Simulation summary

1. wet-etch step in which H3PO4 in water breaks the Ge-S bond of the GeS2 cluster model GeH2(OH)-SGeH3, 3 additional explicit water molecules, 1 M etchant, direct pathway without adduct formation: ωB97M-V/SMD//B3LYP-D4 (remark: this method missed its lab check) reactant-complex free energy at 25 °C, referenced to the free reactants 19.5 kJ/mol, G_rel of the TS (Ge–O formation + Ge–S scission + 2 H transfers, 25 °C, zero at isolated reactants) 86.2 kJ/mol, Gibbs free energy change from the separated reactants to the product complex at 25 °C 33.4 kJ/mol
2. ZrO2 [Pca21], N replacing O (N(O)), 4a site, nearest neighbours 3 Zr + 1 O, d_avg = 2.23 Å: DFT-HSE06 closest nitrogen–oxygen distance, charge state +5 1.25 Å, Δr(N) from the lattice site, q = +5 1.88 Å, closest nitrogen–oxygen distance, charge state +4 1.32 Å, Δr(N) from the lattice site, q = +4 1.59 Å, closest nitrogen–oxygen distance, charge state +3 1.42 Å, Δr(N) from the lattice site, q = +3 1.46 Å